## Zr3B4(100) (No. 71), 8.0 Å thick film
HSEsol results
remark: doubtful: it includes the strain energy of another functional's geometry
surface formation energy: 3.27 J/m2

## Rh2In3 (No. 164)
PET-OMAD-S (machine-learned potential) results
C44: 41.27 GPa
polycrystalline Poisson's ratio ν (Hill average): 0.332
longitudinal sound speed in the polycrystalline material: 4.385 km/s
polycrystalline shear wave velocity: 2.201 km/s
Debye temperature derived from elastic moduli: 275.9 K

## SrCaTi2F12 (No. 166)
PET-MAD-S 1.6 (machine-learned potential) results
remark: doubtful: the cell and its end members may not have kept one structure
alloy formation enthalpy from the R-3m parent compounds SrTiF6 and CaTiF6: -2.499 meV per atom

## In3Al2N2P3(100) (No. 44), 5.6 Å thick film
r2SCAN+D3(BJ) results
VBM depth below vacuum: 5.09 eV